DFT results

- Na4Eu(CN2)3 (Im-3m): r²SCAN density ρ 3.02 g cm⁻³, decomposition energy (negative if stable) 14 meV/atom, cohesive energy (E_coh) 4.82 eV atom⁻¹
- HgAsP (R3m): HSE06, on the structure from r2SCAN+rVV10, of the electrons alone, at long wavelengths Δn (HSE06) 0.627, refractive index n (HSE06) 3.642
- InGa3Al3 (I4mm): r²SCAN atomic volume 18.4 A^3/atom
- MgAl3As3Te (Pmn21): r²SCAN E_form -0.65 eV atom⁻¹
- CaLaO2(O2) (Cm): r²SCAN atomic volume 15.4 A^3/atom
- Nb2V2C3 (C2/m): r²SCAN atomic volume 11.4 A^3/atom
- Mg3Pd6Sn (P4/mmm): GGA-PBEsol bulk resistivity at room temperature 18.2 micro-ohm cm
- BeCl2 (I-43m), (310) face: r²SCAN surface formation energy 0.26 J/m2
- WSeS (P63mc), carriers: holes: a thermal average over PBEsol's bands (fitted to HSE06's) valence-band conductivity effective mass based on HSE06 bands 0.606 mₑ
- zincblende MnSe: r²SCAN E_form -0.94 eV atom⁻¹ [experiment: MnSe (Fm-3m): formation enthalpy -37 kcal/mol (298 K)]
- rocksalt ScP: Meep, on r2SCAN wire-grid PER at 365 nm 28.2 dB, pass-axis transmittance of the wire grid at 365 nm 65 %
- BaGaN (P4/nmm): r²SCAN polarization-dependent reflectance difference (633 nm) 6 points, average interband ε2 from 800 to 2500 nm 9.2, volume-normalized absorption cross-section of a small spherical particle in water, averaged over λ = 700–1350 nm 10.3 μm² per μm³, volume-normalized absorption cross-section of a small spherical particle in water, averaged over λ = 400–700 nm 18.9 μm² per μm³
- alpha-B2O3 (P3121): HSE theoretical E_gap 8.46 eV [experiment: band gap 9.0 eV (α, hexagonal)]
- ordered Ga0.2Al0.8N (Imm2): HSE theoretical E_gap 4.36 eV
- LiMn2Te3 (P6322), double counting: fixed, bands: r2scan, kelvin: 600, wavelength: 5000: r2SCAN+DMFT at 600 K with no U on the anions and a fixed double counting, paramagnetic, from the conductivity under 0.5 eV DMFT plasma frequency from the optical conductivity below 0.5 eV 2.76 eV
- TlYS2 (P-3m1): r²SCAN atomic volume 26.6 A^3/atom
- ScInSb2B3N3Te6 (P3): HSE06 with spin-orbit coupling Eg (HSE06+SOC) 0.37 eV, VBM spin splitting (HSE06) 84 meV, CBM spin splitting (HSE06) 288 meV, CBM k-linear spin-splitting strength (HSE06+SOC) 1.97 eV Å, proportion of Rashba-type spin texture at the CB edge calculated with HSE06 100 %, fraction of the CBM spin texture along a single axis (HSE06) 50 %
- Pd2Cu5Be5 (P4/mmm): r²SCAN E_form -0.23 eV atom⁻¹
- Nd2CdTe4 (Fd-3m): r2SCAN+rVV10 incompressibility 44 GPa
- CuAuInGaTe4 (I-4): HSE theoretical E_gap 0.70 eV
- Mg4BeSi10O25 (P2/c): r²SCAN εs 5.7
- Mg4Ni6Ge2AsO16 (R-3m): r2SCAN+U shear modulus G 83 GPa, Young's modulus E 213 GPa
- Te4S (C2): Boltzmann equation in r2SCAN+rVV10 off-diagonal fraction κOD/κL at 300 K (BTE, r2SCAN) 10.11 %, κL,max/κL,min at 300 K (r2SCAN, BTE) 1.82, smallest principal value of the lattice thermal conductivity tensor at 300 K from the Boltzmann transport equation with r²SCAN 0.85 W/(m·K), average relative linewidth ⟨Γ/ω⟩ at 300 K from the r2SCAN phonon Boltzmann equation 2.34 %, orientation-averaged phonon thermal conductivity at 300 K from r²SCAN Boltzmann transport calculations 1.19 W/(m·K)
- α-MgH2 (P42/mnm): HSE E_form -0.22 eV atom⁻¹ [experiment: formation enthalpy -75.3 kJ/mol (298.15 K)]